ωB97M-V/SMD//B3LYP-D4 gives HF-promoted aqueous Si–Cl hydrolysis in Si(SiH3)3–Cl (a model cluster for Si after halogen etching) (3 added explicit waters, c(etchant) = 1 mol/L, along the associative path) (remark: this method missed its lab check; the vibrations don't confirm a saddle) a gas-phase electronic term ΔE‡_gas of the Gibbs energy of activation at 25 °C of -8.9 kJ mol⁻¹, an implicit solvation contribution to the free energy barrier at 25 °C of -16.2 kJ mol⁻¹, a ΔZPVE term in ΔG‡ (25 °C) of 7.6 kJ mol⁻¹, a ΔH‡_thermal (25 °C, excl. ZPE) of 2.3 kJ mol⁻¹ and a -TΔS term in the Gibbs free energy barrier at 25 °C of 49.8 kJ mol⁻¹.
r²SCAN predicts that a Ga atom (neighbours O at 1.86, 1.89, 1.89, 1.94 and 2.03 Å; nearest metal Ga at 2.66 Å; 3.52 Å from the defect) at an O vacancy (charge +1; the missing O was bonded to 2 Ga; nearest metals Ga at 1.7 Å, Ga at 1.9 Å, Ga at 3.0 Å, Ga at 3.5 Å and Ga at 3.6 Å) in amorphous Ga2O3 (a-Ga2O3) (remark: not checked against measurements; a learned potential made the glass; this method's Ga and In couplings were 30 to 70% too small in two measured radicals; the isotropic part lacks core polarization; this form is never the stable one in HSE06) has a ⁶⁹Ga isotropic hyperfine coupling constant of -11.3 MHz, a ⁶⁹Ga hyperfine tensor eigenvalue closest to zero of -11.0 MHz, a ⁶⁹Ga hyperfine coupling Ayy (intermediate-magnitude principal value) of -11.2 MHz and a largest-magnitude principal component of the gallium-69 hyperfine interaction of -11.6 MHz.
HISS predicts that interstitial O in non-crystalline In-Zn oxide of metal ratio In:Zn = 2:1 (at a site where it rests at charge 0 as a peroxide ion, with O bonded to In at 2.21 Å, In at 2.27 Å, In at 2.27 Å, and O bonded to In at 2.09 Å, In at 2.36 Å, In at 2.64 Å) (remark: a learned potential made the glass; not checked against measurements, and a related check on crystals missed; a single hole may be bound too weakly; one site in one model) has a trap depth Ec − Et (-1/0) of 0.60 eV, a trap depth Ec − Et (-2/-1) of 1.63 eV, a trap level Et − Ev (-1/0) of 2.24 eV and a trap level Et − Ev (-2/-1) of 1.21 eV.
r²SCAN-D4//ωB97X-D3(BJ) gives gaseous CuCl(NMe3) (name: chloro(trimethylamine)copper) (remark: not checked against measurements; the ion is at best metastable; a dipole-bound anion wouldn't show in this basis) an electron affinity E(optimized neutral) − E(optimized anion) of -0.39 eV.
harmonic transition-state theory on rev-vdW-DF2 predicts that the reaction Rh(EtCp)(cod)* → Rh(cyclo[C(CHCH3)CHCHCHCH])(cod)* + H* on Rh(111) precovered with 1.3 (EtCp) per nm² (1.57 nm² cell, cod: 1,5-cyclooctadiene) (remark: this method missed its lab check on clean surfaces' barriers; any barrier to entering the layer is left out; may be too fast, as any rise to the separated fragments isn't counted) has a log10(sr) at 300 °C, with sr the reactive sticking coefficient without blocking by the layer of 0.0.
HSE06-D3(BJ)//r²SCAN+rVV10 predicts that the reaction SiH3(g) + H* → SiH4(g) (abstraction by a radical) at a surface Ge atom on hydrogen-terminated Ge(111) surface (surface supercell of 1.25 nm²) (remark: not checked against measurements; its electronic state is in doubt) has a reaction energy excluding product desorption (separated reactants to adsorbed products) of -1.10 eV and a desorption energy of the volatile product of 0.25 eV.
RPBE on rescaled r²SCAN geometries gives a free-standing 0.42 nm thick (110) film of RuAl (Pm-3m) (2 atomic layers) a Fermi-level DOS per atom of 0.953 states/(eV atom).
RPBE gives O interstitial at the asymmetric Σ17 (1 -5 5)/(-7 -1 1) grain boundary in bcc Mo (misorientation 61.9°) (site at rank 1 of 60 in descending stability according to a machine-learned interatomic potential, solute atoms per area 0.71 nm⁻²) (remark: not checked against measurements; the solute changed the boundary's structure) a segregation energy relative to the most stable bulk Mo site (negative = bound) of -2.27 eV.
r²SCAN+rVV10 gives a free-standing (101) film of 2 cation layers cut from tetragonal (P42/nmc) ZrO2 (indexed on a 3.6 × 3.6 × 5.2 Å cell, with 4 H2O taken up on each face per 45 Å² cell) (remark: not checked against measurements; sensitive to the arrangement of H; the k-mesh can miss a band edge) an Eea relative to the bulk conduction-band edge (mean of both sides) of 1.43 eV.
PBEsol ΔSCF on r²SCAN+rVV10 geometries predicts that an N atom (in C2H6N; bonded to 2 C, and to Ir of the surface) of reacted Sn(NMe2)4 (split into C6H18N3Sn (on Ir) and C2H6N (on Ir)) on bare (111)-oriented iridium surface (coverage = 0.98/nm2) (remark: not checked against measurements; other products may be lower) has a N 1s core-electron binding energy shift (ΔCEBE) relative to N attached to 2 C and one Sn in gaseous TDMASn, corrected by adding the work function of the surface without adsorbates of -0.19 eV.
B3LYP-D4/C-PCM predicts that the second transition state in the aqueous cleavage of the Si-N bond of Si(NH2)3-NHSiH3 (a cluster model of silicon nitride) by H2SO4 (3 further explicit waters, etchant at 1 mol/L, its parts already together, associative path; at this point: H transfer) has a Si-N bond distance (bond to the leaving group) of 1.716 angstrom and a magnitude of the unstable-mode frequency of 484 cm-1.
scalar-relativistic CCSD(T) gives an isolated system of one neutral manganese atom and one neutral tungsten atom (ΔE = E_pair − ΣE_atom, lowest electronic state identified) (remark: not checked against measurements; lacks spin-orbit coupling, which matters here) a V(r = 1 Å) of 121.7 eV, a V(r = 1.1 Å) of 70.09 eV, a V(r = 1.2 Å) of 39.55 eV, a V(r = 1.3 Å) of 21.39 eV, a V(r = 1.4 Å) of 11.10 eV and a V(r = 1.6 Å) of 2.592 eV.
optB88-vdW//rev-vdW-DF2 predicts that CoI2(ads) → CoI(ads) + I(ads) on the Co(0001) surface (remark: the same calculation in rev-vdW-DF2 missed its lab check; no saddle was found on the path) has an Ea along the proposed path (from the adsorbed reactant) of 0.17 eV.
BEEF-vdW on rescaled rev-vdW-DF2 geometries gives a single F-for-Zr substitution 4.3 Å under the terminating Si plane of ZrSi2(021) (axes c < a < b, F relaxes off the site) (remark: the same calculation in rev-vdW-DF2 missed its lab check on pure metals) a substitution energy ΔE_sub (F source: HF gas minus 0.5 H2, Zr sink: solid Zr) of 4.94 eV and an impurity segregation energy, E(this site) − E(same site type 4.6 Å deep) of 0.25 eV.
r²SCAN predicts that SnO2 (P42/mnm) with Si on 6.25% of the Sn sites (1.7×10²¹ cm⁻³) (periodic array of neutral dopants, at the undoped r2SCAN lattice, site symmetry mmm) (remark: not checked against measurements) has an average Si nearest-neighbor distance of 1.864 angstrom, a distance from Si to its closest neighboring atom of 1.860 angstrom, a longest first-neighbour distance around the silicon atom of 1.871 angstrom, a Si offset from the regular lattice position of 0.00 angstrom and an average nearest-neighbor distance of the replaced atom in the undoped crystal of 2.064 angstrom.
PBEsol predicts that the band of the antisymmetric Mo-F stretch of F bonded to Mo (the lower in wavenumber of 2 such; 2 modes per cell) at the reacting site after the step O-MoF5* + H2O → O-MoF4(OH)* + HF (earlier: MoF6 binds at O-H and loses F as HF) on surface-hydroxylated α-Al2O3(0001) with bridge-bonded OH at an areal density of 15.3 nm⁻² (simulation cell of 1.4 nm²) (remark: such values missed their lab check in r2SCAN+rVV10; the product may have lower forms; less sure, as it couples to atoms that were held) has an intensity-weighted band centre (harmonic) of 559 cm-1.